{"compound": "Zn3CdMg2O6", "space_group": "R3, #146", "method": "SevenNet-l3i5 (machine-learned potential)", "formation enthalpy [eV atom⁻¹]": -1.76}
{"compound": "BiSbTe3", "space_group": "C2/m, #12", "method": "r2SCAN+rVV10", "remark": "doubtful: it includes the strain energy of another functional's geometry", "formation enthalpy [eV atom⁻¹]": -0.19}
{"compound": "TiNbSi4", "space_group": "Amm2", "method": "GGA-PBEsol", "formation enthalpy [eV atom⁻¹]": -0.59}
{"compound": "Si2CO6", "space_group": "C222, #21", "method": "PBE+D3", "remark": "doubtful: it includes the strain energy of another functional's geometry", "formation enthalpy [eV atom⁻¹]": -2.10}
{"compound": "Re2YGeC", "space_group": "Cmcm, #63", "method": "TPSS", "remark": "doubtful: it includes the strain energy of another functional's geometry", "formation enthalpy [eV atom⁻¹]": -0.30}
{"compound": "Sb4SeTe5", "space_group": "C2/m, #12", "system": "two-dimensional crystal, 1L", "method": "rev-vdW-DF2", "formation enthalpy [eV atom⁻¹]": -0.09}
{"compound": "MoWTe4", "space_group": "Pm, #6", "method": "optB88-vdW", "remark": "doubtful: it includes the strain energy of another functional's geometry", "formation enthalpy [eV atom⁻¹]": -0.12}
{"compound": "TiZrN2", "space_group": "Pmmn, #59", "method": "MACE-MPA-0 (machine-learned potential)", "formation enthalpy [eV atom⁻¹]": -1.71}